Simulation summary

At the PBEsol on HSE06 geometries level, interstitial B in 4H-SiC (P63mc) (4H polytype, charge 0, spin 1/2, about Cs symmetry, nucleus: C with 4 Si at 1.88 to 1.91 Å, 2.99 Å from the atom with the most spin) (remark: this charge is never the stable one) shows an isotropic HFCC for ¹³C of 13.2 MHz, a ¹³C anisotropic hyperfine parameter b (A∥ = a + 2b) of 0.74 MHz and a Voronoi spin population of the atom of 0.009 electrons.